Simulation summary

Compound; Case; Functional; Remark; d_Ru-Si (mean, added atom–substrate bonds) [Å]; d_Si-O (mean, added atom–substrate bonds) [Å]
SiO2/RuSi(110) interface with a thin melt-quenched SiO2 layer on CsCl-type RuSi; areal atomic density of layer 37 nm⁻², 2 samples averaged, 96 Å² periodic surface cell; r2SCAN; a learned potential made the layer; 2.54; 1.68